{"formula": "InGa2Al2N5", "sg": "Imm2", "xc": "GGA-PBEsol", "longitudinal sound speed in the polycrystalline material [km s⁻¹]": 7.559, "polycrystalline transverse sound velocity [km s⁻¹]": 4.183, "Debye temperature derived from elastic moduli [K]": 610.6}